Computed values

- non-crystalline In–Ga–Zn oxide with [In]:[Ga]:[Zn] = 1:2:1, O atom (bonded to 1 In and 2 Ga; to 1 In and 3 Ga without the defect; 1.55 Å from the defect) at interstitial H (charge -1; as a hydroxyl; nearest metals Ga at 2.4 Å, In at 2.5 Å, Ga at 2.8 Å, Ga at 2.9 Å and In at 3.0 Å): r²SCAN (remark: such values missed their lab check; a learned potential made the glass; it may ionize in a larger cell; metals trap two of the electrons, and in HSE06 such forms are almost never as stable as charge +1; includes a lasting rearrangement of the glass) ¹⁷O quadrupolar coupling constant C_Q -3.63 MHz, EFG tensor asymmetry 0.64
- gas-phase dissociation InH(NEt2) → In(NEt2) + H: B2GP-PLYP-D3(BJ)//ωB97X-D3(BJ) (remark: not checked against measurements) ΔE_diss(0 K) 0.88 eV